r²SCAN predicts that As$_2$Li$_4$Mg (space group R$\bar{3}$m) has a D$_{calc}$ of 2.94 g/cc, a decomposition energy (negative if stable) of 68 meV atom⁻¹ and an E$_{coh}$ per atom of 2.75 eV per atom. r²SCAN predicts that silver bismuth telluride (space group Fd$\bar{3}$m) has a net magnetization of 0.0 μB per atom. AFQMC on cohesion (with the RPA's size correction) predicts that indium antimonate (space group Cmmm) has an atomisation energy per atom calculated with AFQMC of 4.42 eV per atom and a fraction of the cohesive energy due to electron correlation of 50 %. r²SCAN predicts that GaPdTa (space group F$\bar{4}$3m) has a V/N of 18 Å³/atom. HSE06 predicts that AuClI (space group I$\bar{4}$2d) has a calculated band-gap energy of 0.9 eV. r²SCAN predicts that Bi$_2$Mn$_2$Ra (space group P$\bar{3}$m1) has a net magnetization of 0.0 μB per atom. PBEsol predicts that Ge$_2$Mn$_2$Y (space group I4/mmm) has a V/N of 16 Å³/atom. PBE gives Mg$_2$MnNaTe$_4$ (space group Pmn2$_1$) a net magnetization of 0.5 μB per atom. PBE+U predicts that Mn$_7$O$_8$ (space group Fm$\bar{3}$m) has a net magnetization of 0.2 μB per atom. r²SCAN predicts that Os$_4$Pt (space group P6$_3$/mmc) has a net magnetization of 0.0 μB per atom. r²SCAN predicts that CsCuNi$_2$S$_4$ (space group Cmmm) has a D$_{calc}$ of 3.82 g/cc, a decomposition energy (negative if stable) of 16 meV atom⁻¹ and an E$_{coh}$ per atom of 3.86 eV per atom. r²SCAN gives Ba$_2$INaO$_6$ (space group Fm$\bar{3}$m) a heat of formation of -2.0 eV per atom.